First-principles data

Compound & System & Theory & Remark & Time of the highest potential energy [fs] & Distance of the struck atom from its site (at the highest potential energy) [Å] & Closest Ga-Ga approach in the cell [Å] & Closest Ga-In approach in the cell [Å] & Closest Ga-O approach in the cell [Å] & Closest Ga-Zn approach in the cell [Å] \\
\hline
indium gallium zinc oxide InGaZnO$_4$ & PKA on the O sublattice, layered, Ga/Zn-ordered structure, axes b < a < c, bonded to 2 Ga and 2 Zn, 182-atom cell at 0 K, kicked about 3° off [-100], 58° from pointing at a bonded neighbour, on a line that passes 0.5 Å from the Ga atom 3.9 Å ahead, one trajectory after a recoil of 24.8 eV & r2SCAN molecular dynamics & may be off, as a trajectory didn't conserve energy well & 19.5 & 2.80 & 2.89 & 2.78 & 1.29 & 2.80 \\